compound & system & functional & remark & zero-point contribution to ΔH$_{sub}$ [kJ/mol] \\
\hline
sublimation Ga2(C6H14NO)2(Me)4(s) → Ga2(C6H14NO)2(Me)4(g) (C6H14NO has SMILES CC(C)N([O-])C(C)C) & P-1 molecular crystal, 1 f.u. per primitive unit cell, hypothetical packing using the Al analogue as template & rev-vdW-DF2 & this method missed its lab check on differences between like compounds & -1.9 \\